Formula  Symmetry  Functional  Computed change of the functional's gap to the half-Heusler form [eV]  Change of volume to the half-Heusler form [%]
RbZnBi  P6$_{3}$/mmc  the relaxation of a second structure type (r²SCAN+rVV10)  0.00  -9.1
LiZrAs  P4/nmm  the relaxation of a second structure type (r²SCAN)  0.00  14.5